Calculated properties

[SevenNet-0 (machine-learned potential)] ScPtCo2 (P4/mmm) (remark: doubtful: it relaxed to a cell whose proportions differ from the given one's by over 8%): formation energy per atom = -0.45 eV atom⁻¹